Simulation summary

1. In5Sn (C2/m): DFT-PBEsol smallest first-neighbour distance of indium 3.258 angstrom, longest center-to-vertex distance in the In coordination polyhedron 3.438 angstrom
2. In3Au (C2/m): DFT-PBEsol smallest first-neighbour distance of indium 2.797 angstrom, longest center-to-vertex distance in the In coordination polyhedron 3.576 angstrom
3. AuCuIn2O4 (C2/m): DFT-PBEsol smallest first-neighbour distance of indium 2.174 angstrom, longest center-to-vertex distance in the In coordination polyhedron 2.198 angstrom
4. In8TeSSe6 (Cm): r2SCAN+D3(BJ) smallest first-neighbour distance of indium 2.551 angstrom, longest center-to-vertex distance in the In coordination polyhedron 2.800 angstrom